Computed values

At the one-shot HSE06 on r²SCAN+rVV10 orbitals and geometries level, an m-Hf0.5Zr0.5O2 (100) slab in vacuum (P21/c, 6 cation layers) (Hf and Zr alternating plane by plane, 1 surface O swapped for 2 F apiece on each side of a cell of area 27 Å²) (remark: not checked against measurements; the k-mesh can miss a band edge) shows an ionisation energy (mean of both faces) of 9.79 eV and an electron affinity (mean of both faces) of 4.19 eV.
According to rev-vdW-DF2, the band of the symmetric N-C stretch of CH3 bonded to N (3 modes per cell) at the reacting site after the step O-SiMe3* + Sn(NMe2)4 → O-Sn(NMe2)3* + SiMe3(NMe2) (earlier: SiMe3(NMe2) binds at O-H and loses NMe2 as HNMe2) on α-cristobalite SiO2(101) surface with 4.9 single silanol groups per nm² (in-plane cell area of 1.6 nm²) (remark: not checked against measurements; the product may have lower forms) has an infrared intensity (per cell, field normal to the surface) of 42 km/mol.
According to r2SCAN, Ni migration by the interstitial mechanism in theta-Al2O3 [C2/m] (path: the lowest for long-range travel along one line, charge +2) (remark: not checked against measurements) has a migration barrier of 0.59 eV.
According to HSE06 on r²SCAN geometries, a Ga atom (bonded to 4 O; 3.68 Å from the defect) at an O vacancy (charge 0; the missing O was bonded to 1 In and 2 Zn; nearest metals Zn at 1.7 Å, Zn at 1.8 Å, In at 1.8 Å, In at 3.2 Å and Ga at 3.5 Å) in amorphous indium gallium zinc oxide with an atomic ratio of In:Ga:Zn = 3:1:2 (remark: such values missed their lab check; a learned potential made the glass) has a quadrupole coupling C_Q of ⁷¹Ga of 10.2 MHz.